DFT results

crystal & case & method & remark & result \\
\hline
bare W(110) & reaction Ru(EtCp)2 → C14H17Ru* + H* (by C-H scission; Ru(EtCp)2 = bis(ethylcyclopentadienyl)ruthenium) at a full inhibitor layer of aniline (bound by aniline → C6H6N* + ½ H2; 2.7 per nm²), 1.48 nm² cell & r2SCAN+rVV10 & not checked against measurements; the inhibitors move aside, over an unknown barrier & transition-state energy referenced to the reactants at infinite separation 0.43 eV; activation barrier relative to the adsorbed state 1.46 eV; increase in TS energy caused by the inhibitor, relative to the uninhibited surface, each at its best site 4.46 eV; E(adsorbed products) − E(separated reactants) -0.60 eV \\
bare TiN(100) surface & bis(ethylcyclopentadienyl)ruthenium adsorbed on a full inhibitor layer of imidazole (bound by imidazole → C3H3N2* + ½ H2; 3.9 per nm²), 1.78 nm² surface unit cell, gas-phase pressure of 10 Pa & transition-state theory on optB88-vdW//r2SCAN+rVV10 & not checked against measurements; with estimated vibrations & log10 θ$_{mol}$,eq (fractional, non-reactive) at 250 °C -4.3 \\
amorphous HfO2 with 6.7 OH per nm² & methoxo(methyl)bis(methylcyclopentadienyl)hafnium adsorbed on a full inhibitor layer of ethanol (bound by EtOH + OH* → C2H5O* + H2O; 5.9 per nm²), less one molecule per cell,, 1.19 nm² cell & transition-state theory on HSE06-D3(BJ)//r2SCAN+rVV10 & not checked against measurements; one patch of a glass that a learned potential made; with estimated vibrations & molecular desorption activation energy from the local Arrhenius slope at 250 °C 0.92 eV; decadic logarithm of the molecular desorption rate constant in s⁻¹ at 150 °C 7.8; decadic logarithm of the molecular desorption rate constant in s⁻¹ at 250 °C 9.9; decadic logarithm of the molecular desorption rate constant in s⁻¹ at 350 °C 11.3 \\
clean Cu(111) & reaction HfCp(NMe2)3 → Hf(C5H5)(NMe2)2* + NMe2* (HfCp(NMe2)3 = (cyclopentadienyl)tris(dimethylamido)hafnium) at a full inhibitor layer of octylphosphonic acid (bound by OctPO3H2 → PC8H18O3* + ½ H2; 5.4 per nm²), less one molecule per cell,, 1.48 nm² surface unit cell, gas-phase pressure of 10 Pa & transition-state theory on rev-vdW-DF2//r2SCAN+rVV10 & not checked against measurements; a surface atom is drawn up, over an unknown barrier; from a constrained structure, not a true saddle; the final products' energy is unknown; the inhibitors move aside, over an unknown barrier; the reference layer relaxed to a lower form; with estimated vibrations & log10 of the net rate per site in s⁻¹ at 150 °C, ignoring competing reactions -58.6; log10 of the net rate per site in s⁻¹ at 250 °C, ignoring competing reactions -48.4; log10 of the net rate per site in s⁻¹ at 350 °C, ignoring competing reactions -41.5 \\